DFT results

Q: What does HSE06 give for PdCu2Te6 (space group #162) ((0001)-plane biaxial strain: +1.5%)?
A: The DOS near EF (about ±0.2 eV) is 0.393 states/eV per atom.

Q: What does optB88-vdW give for CsCl-type AgLa (space group Pm-3m) (remark: doubtful: the average over energy may be far from the value at the Fermi level itself, and can even change the other way)?
A: The DOS near EF (about ±0.2 eV) is 1.115 states/eV per atom.

Task: estimate the r²SCAN result for ZrCo3 (space group #221).
Answer: DOS near EF (about ±0.2 eV) 0.998 states/eV per atom, ⟨vF⟩ 2.689 10⁵ m/s, spin polarisation near the Fermi level -92.53 %, second-order elastic constant C11 136.7 GPa, second-order elastic constant C12 202.5 GPa and second-order elastic constant C44 104.7 GPa

Task: estimate the LDA result for beta′-TiCu4 ((001)-plane biaxial strain: +4.5%).
Answer: DOS near EF (about ±0.2 eV) 0.449 states/eV per atom

Q: What does r²SCAN give for TiNb4 (space group #12) (+1.6% strain along the [100] axis, no transverse cell relaxation)?
A: The DOS near EF (about ±0.2 eV) is 1.339 states/eV per atom, the strain energy is 2.999 meV per atom and the uniaxial stress (+ tensile, − compressive) is 3.474 GPa.

Q: What does r²SCAN give for SnGe2SeTe2 (space group P-3m1) (+2% biaxial strain in the (11-20) plane)?
A: The DOS near EF (about ±0.2 eV) is 0.026 states/eV per atom, the strain energy is 6.860 meV per atom and the avg. in-plane stress (+ = tension) is 2.054 GPa.

Q: What does LDA give for HfFe5 (space group #216) ((001)-plane biaxial strain: -1%)?
A: The DOS near EF (about ±0.2 eV) is 1.217 states/eV per atom, the spin polarisation near the Fermi level is -31.93 %, the largest atomic spin magnetic moment is 2.669 Bohr magnetons, the E_MCA (positive: easy axis, negative: easy plane) is 0.008 meV per atom, the magneto-crystalline anisotropy energy (MAE) per volume (positive values favour an easy axis) is 0.113 MJ/m³ and the mL (most magnetic element) is 0.069 Bohr magnetons.

Q: What does LDA give for TaSnSe4 (space group #164)?
A: The DOS near EF (about ±0.2 eV) is 0.378 states/eV per atom.

Task: estimate the r²SCAN+D3(BJ) result for CdHgSe2 (space group P4/mmm) (on the lattice of CdHgS2).
Answer: DOS near EF (about ±0.2 eV) 0.262 states/eV per atom and ⟨vF⟩ 6.205 10⁵ m/s

Task: estimate the GGA-PBEsol result for Ni2AgCu3 (space group #123).
Answer: DOS near EF (about ±0.2 eV) 0.944 states/eV per atom, arithmetic mean of the Voigt and Reuss shear moduli 49.81 GPa, aggregate Young's modulus Y (VRH) 136.4 GPa, second-order elastic constant C11 245.2 GPa, second-order elastic constant C12 110.8 GPa and second-order elastic constant C13 166.1 GPa

Task: estimate the r²SCAN result for Ni2Ge (space group #194).
Answer: DOS near EF (about ±0.2 eV) 0.582 states/eV per atom

Q: What does LDA give for CuS (space group #12) (remark: doubtful: it relaxed to a cell whose proportions differ from the given one's by over 8%)?
A: The DOS near EF (about ±0.2 eV) is 0.456 states/eV per atom and the ⟨vF⟩ is 7.062 10⁵ m/s.

Task: estimate the rev-vdW-DF2 result for W4Ru2CoCu (space group #38).
Answer: DOS near EF (about ±0.2 eV) 0.725 states/eV per atom

Task: estimate the M06-SX result for Nb6GaGe (space group Pm-3).
Answer: DOS near EF (about ±0.2 eV) 0.670 states/eV per atom

Q: What does HSEsol give for MnP-type MoAs (-0.75% axial strain in the [010] direction)?
A: The DOS near EF (about ±0.2 eV) is 0.333 states/eV per atom, the strain energy is 0.684 meV per atom and the uniaxial stress (+ tensile, − compressive) is -1.719 GPa.

Q: What does rev-vdW-DF2 give for Ru3Se4 (space group #166)?
A: The DOS near EF (about ±0.2 eV) is 1.172 states/eV per atom.